Simulation summary

Formula, Space group, Functional, Total (electronic + ionic) dielectric constant
Rb₂CdCl₂Br₂, I4/mmm, r2SCAN+D3(BJ)-ATM, 7.5